{"formula": "ZnBe₃Te₄", "sg": "P6₃mc", "xc": "DFT-r2SCAN", "volume per atom [A^3/atom]": 24}